{"compound": "NdAl3(BO3)4", "space_group": "R32", "method": "r2SCAN", "nearest-neighbour B–O distance [Å]": 1.36, "nearest-neighbour Al–O distance [Å]": 1.85, "nearest-neighbour Nd–O distance [Å]": 2.38}
{"compound": "ScGa(BO₃)₂", "space_group": "R-3, no. 148", "method": "r2SCAN", "nearest-neighbour B–O distance [Å]": 1.38, "nearest-neighbour Ga–O distance [Å]": 1.99, "nearest-neighbour Sc–O distance [Å]": 2.13}
{"compound": "Na₃SmBr₆", "space_group": "R-3, no. 148", "method": "r²SCAN+rVV10", "nearest-neighbour Sm–Br distance [Å]": 2.85, "nearest-neighbour Na–Br distance [Å]": 2.88}
{"compound": "CaZnOS", "space_group": "P63mc", "method": "r2SCAN", "nearest-neighbour Zn–O distance [Å]": 1.90, "nearest-neighbour Ca–O distance [Å]": 2.28, "nearest-neighbour Zn–S distance [Å]": 2.35}
{"compound": "SrSb₂F₁₂", "space_group": "P-1, no. 2", "method": "r²SCAN+rVV10", "nearest-neighbour Sb–F distance [Å]": 1.85, "nearest-neighbour Sr–F distance [Å]": 2.61}
{"compound": "Ag₃Ge₅P₆", "space_group": "I-43m, no. 217", "method": "r2SCAN", "nearest-neighbour Ge–P distance [Å]": 2.33, "nearest-neighbour Ag–P distance [Å]": 2.55}
{"compound": "BaRhF₆", "space_group": "R-3, no. 148", "method": "r2SCAN", "nearest-neighbour Rh–F distance [Å]": 1.92, "nearest-neighbour Ba–F distance [Å]": 2.80}
{"compound": "La2Pt2O5", "space_group": "P42/m", "method": "r2SCAN", "nearest-neighbour Pt–O distance [Å]": 2.04, "nearest-neighbour La–O distance [Å]": 2.37}
{"compound": "ZnSeO₃", "space_group": "Pbca, no. 61", "method": "r2SCAN", "nearest-neighbour Se–O distance [Å]": 1.69, "nearest-neighbour Zn–O distance [Å]": 1.97}
{"compound": "SrGa₂As₂", "space_group": "P2/m, no. 10", "method": "r2SCAN", "minimum Ga–Ga interatomic distance [Å]": 2.41, "nearest-neighbour Ga–As distance [Å]": 2.50, "nearest-neighbour Sr–As distance [Å]": 3.08}
{"compound": "Hg4CdS5", "space_group": "P3m1", "method": "r²SCAN+rVV10", "nearest-neighbour Cd–S distance [Å]": 2.53, "nearest-neighbour Hg–S distance [Å]": 2.55}
{"compound": "Mg4P6N12Te", "space_group": "I-43m", "method": "r2SCAN", "nearest-neighbour P–N distance [Å]": 1.63, "nearest-neighbour Mg–N distance [Å]": 2.07, "nearest-neighbour Mg–Te distance [Å]": 2.73}
{"compound": "NH4In(HPO3)2", "space_group": "P63mc", "method": "r²SCAN+rVV10", "nearest-neighbour N–H distance [Å]": 1.02, "nearest-neighbour H–P distance [Å]": 1.40, "nearest-neighbour P–O distance [Å]": 1.52, "nearest-neighbour In–O distance [Å]": 2.11}
{"compound": "Ca₄SiN₄", "space_group": "P2₁/c, no. 14", "method": "r2SCAN", "nearest-neighbour Si–N distance [Å]": 1.77, "nearest-neighbour Ca–N distance [Å]": 2.35}
{"compound": "barytocalcite BaCa(CO₃)₂", "method": "r2SCAN", "nearest-neighbour C–O distance [Å]": 1.27, "nearest-neighbour Ca–O distance [Å]": 2.31, "nearest-neighbour Ba–O distance [Å]": 2.74}
{"compound": "BiScO₃", "space_group": "Pnma, no. 62", "method": "r2SCAN", "nearest-neighbour Sc–O distance [Å]": 2.12, "nearest-neighbour Bi–O distance [Å]": 2.23}